Simulation summary

Calculations on tetragonal SnGaPd$_{2}$Ba (space group P4/nmm) with r2SCAN yield an avg. Bader charge (Ba) of 1.28 e, an avg. Bader charge (Pd) of -0.81 e, an avg. Bader charge (Ga) of 0.20 e and an avg. Bader charge (Sn) of 0.15 e.

With r2SCAN+U+rVV10, we obtain for Cu3(SeO3)2Cl2 (space group C2/m) an avg. Bader charge (Cu) of 1.24 e, an avg. Bader charge (Se) of 2.07 e, an avg. Bader charge (Cl) of -0.62 e and an avg. Bader charge (O) of -1.10 e.

Calculations on Sr3Fe2VO9 (space group P-3m1) with r2SCAN+U yield an avg. Bader charge (Sr) of 1.64 e, an avg. Bader charge (Fe) of 1.94 e, an avg. Bader charge (V) of 2.38 e and an avg. Bader charge (O) of -1.24 e.

Calculations on triclinic WFeMn$_{2}$O$_{6}$ (space group P1) with r2SCAN+U yield an avg. Bader charge (Mn) of 1.55 e, an avg. Bader charge (Fe) of 1.51 e, an avg. Bader charge (W) of 3.17 e and an avg. Bader charge (O) of -1.30 e.

Calculations on triclinic C14H13AgN2O10 (space group No. 2) with r2SCAN+rVV10 yield an avg. Bader charge (Ag) of 0.69 e, an avg. Bader charge (C) of 0.64 e, an avg. Bader charge (O) of -1.25 e, an avg. Bader charge (N) of -1.28 e and an avg. Bader charge (H) of 0.41 e.

With r2SCAN, we obtain for K2HF (space group R-3m) an avg. Bader charge (K) of 0.83 e, an avg. Bader charge (H) of -0.77 e and an avg. Bader charge (F) of -0.88 e.

With r2SCAN+U, we obtain for orthorhombic NiMg$_{14}$CaO$_{16}$ (space group Pmmm) an avg. Bader charge (Ca) of 1.47 e, an avg. Bader charge (Mg) of 1.74 e, an avg. Bader charge (Ni) of 1.25 e and an avg. Bader charge (O) of -1.70 e.

Calculations on tetragonal PdIr$_{3}$Sc$_{4}$ (space group P4/mmm) with r2SCAN yield an avg. Bader charge (Sc) of 1.63 e, an avg. Bader charge (Ir) of -1.77 e and an avg. Bader charge (Pd) of -1.20 e.

Calculations on trigonal HfGaNaBr$_{6}$ (space group P$\bar{3}$1c) with r2SCAN+rVV10 yield an avg. Bader charge (Na) of 0.87 e, an avg. Bader charge (Ga) of 0.72 e, an avg. Bader charge (Hf) of 2.32 e and an avg. Bader charge (Br) of -0.65 e.

Calculations on tetragonal Y$_{5}$GeBi$_{4}$ (space group I4/m) with r2SCAN+rVV10 yield an avg. Bader charge (Y) of 1.69 e, an avg. Bader charge (Ge) of -1.99 e and an avg. Bader charge (Bi) of -1.62 e.

With r2SCAN+rVV10, we obtain for monoclinic In$_{2}$Ba$_{3}$P$_{4}$ (space group C2/c) an avg. Bader charge (Ba) of 1.37 e, an avg. Bader charge (In) of 0.80 e and an avg. Bader charge (P) of -1.43 e.

Calculations on hexagonal Al$_{2}$Pt$_{3}$La (space group P6/mmm) with r2SCAN yield an avg. Bader charge (La) of 1.67 e, an avg. Bader charge (Pt) of -1.87 e and an avg. Bader charge (Al) of 1.97 e.